DFT results

rutile GeO2 (P42/mnm), S on O's site next to a vacancy of O, in the lowest form on its migration path
functional: DFT-PBEsol
remark: a rival form or path lies close; not checked against measurements
P_min (q = 0), lowest principal value of the elastic dipole tensor Pij (P > 0 for expansion): 6.3 eV
median of the three elastic dipole tensor eigenvalues for the defect with charge 0 (positive when the crystal tends to expand): 16.1 eV
P1 in the 0 charge state (elastic dipole principal values ordered P1 ≥ P2 ≥ P3, positive for dilatation of the crystal): 18.3 eV

wurtzite GaN (P63mc), P on N's site next to interstitial Ga, in its lowest form at each charge
functional: DFT-HSE06
remark: not checked against measurements
minimum eigenvalue of the elastic dipole tensor P(q = +3), electron chemical potential at the VBM (positive for a defect that expands the host): 30.7 eV
intermediate principal value of the elastic dipole tensor (positive = expansive) for charge state +3, Fermi level at the VBM: 38.0 eV
largest principal elastic dipole component, q = +3, Fermi level referenced to and set at the VBM (positive sign for lattice dilation): 38.8 eV

HfSiO4 (I41/amd), Al on Si's site next to a vacancy of O, in its lowest form at each charge
functional: DFT-r2SCAN
remark: the supercell may bias an open shell's anisotropy; not checked against measurements
P_min (q = 0), lowest principal value of the elastic dipole tensor Pij (P > 0 for expansion): -0.3 eV
median of the three elastic dipole tensor eigenvalues for the defect with charge 0 (positive when the crystal tends to expand): 0.8 eV
P1 in the 0 charge state (elastic dipole principal values ordered P1 ≥ P2 ≥ P3, positive for dilatation of the crystal): 7.0 eV

corundum (aluminum oxide), Ge_Al-Ge_Al complex, global-minimum configuration found for each charge state
functional: DFT-r2SCAN
remark: not checked against measurements
P_min (q = 0), lowest principal value of the elastic dipole tensor Pij (P > 0 for expansion): 16.5 eV
median of the three elastic dipole tensor eigenvalues for the defect with charge 0 (positive when the crystal tends to expand): 23.2 eV
P1 in the 0 charge state (elastic dipole principal values ordered P1 ≥ P2 ≥ P3, positive for dilatation of the crystal): 23.2 eV